clean, distorted cubic TaN(100) surface, surface Ta atom (bonded to 5 N, and to F of the adsorbate; 0.5 Å below the adsorbate-free surface's top heavy atom; one of 2 alike) beside reacted NF3 (split into N (on Ta) and 3 × F (on Ta)), 0.65 nm⁻² coverage / PBEsol ΔSCF on r2SCAN+rVV10 geometries (remark: its lab check passed, but had no case like this; the thin slab distorts; the surface is metastable, as it has a lower form; the slab is probably too thin, so it may be 0.4 eV off; other products may be lower) / core-level Ta 4f7/2 binding-energy shift (relative to the substrate's own line) 0.17 eV